First-principles data

1. ZnCoTi2 in P4/mmm, no. 123: DFT-PBEsol (remark: without LO-TO splitting) maximum zone-center phonon frequency (no LO-TO splitting) 296 cm-1
2. Ni2Co in Immm, no. 71: DFT-PBEsol (remark: without LO-TO splitting) maximum zone-center phonon frequency (no LO-TO splitting) 279 cm-1
3. Sn2InNi8(001) in Immm, no. 71, 16.4 Å thick: OFR2 density of states within about 0.2 eV of the Fermi energy 0.945 states/eV per atom
4. SiO2 in Cc, Sb substituting for Si (site 2 of 2), 1 in 12: r2SCAN+D3(BJ) substitution energy 6.5 eV
5. MoTaO4(100) in Cmmm, no. 65, 13.9 Å thick: DFT (r2SCAN) average nearest-neighbor distance ⟨d_NN⟩ 1.968 Å, height difference between the highest and lowest nuclei in the film 13.38 Å, shortest interatomic contact 1.869 Å
6. Ba4SbBr5(010) in C2/m, no. 12, 7.4 Å thick: hybrid DFT (HSE06) E_surf 0.4 J/m^2
7. Bi2SnPd6 in Cm, no. 8, Sb-for-Sn substitution, 1 of 4 replaced: PET-OMat-S (machine-learned potential) substitution energy 0.4 eV
8. TaW2S4Se2, V substituting for Ta in a sheet, 1 in 5: DFT (r2SCAN) spin polarisation near the Fermi level -3.83 %, max. atomic spin moment m_s 0.943 Bohr magnetons
9. VZn2AcN4(100) in I-42m, no. 121, 10.7 Å thick: hybrid DFT (HSE06) computed band gap 1.7 eV
10. ordered Mg0.4Cd0.6Se0.4Te0.6(010) in Cm, no. 8, 4.5 Å thick: hybrid DFT (HSE06) computed minimum vertical band gap 3.154 eV
11. K2PdF6 in P-3m1, neutral Pd interstitial, 27-atom cell: DFT (r2SCAN) maximum host-atom displacement Δr_max 1.407 Å
12. Y2CS(11-20) in P6_3/mmc, no. 194, 3.7 Å thick: r2SCAN+rVV10 electron affinity (EA) 2.0 eV
13. Sr2Ni4SnAs3 in P-4m2, Pb substituting for Sn, 1 in 4: DFT (r2SCAN) a-axis lattice constant 4.255 Å, lattice parameter c 9.962 Å, avg. dopant–NN distance (4 neighbors) 2.578 Å, per-atom volume change ΔV/V_0 0.599 %
14. PtCs2F4Cl2(100) in I4/mmm, no. 139, 13.9 Å thick: DFT-PBEsol ionization potential (IP) 6.6 eV
15. Al3B2As5 in Cm, no. 8, neutral vacancy on the B sublattice, cell size N_atoms = 30: r2SCAN+rVV10 computed maximum gap around the Fermi energy 0.771 eV, computed HOMO-LUMO gap 0.000 eV
16. ordered NbPtSe1.5S0.5Te2, atomically thin sheet: DFT (LDA) E_form -0.4 eV/atom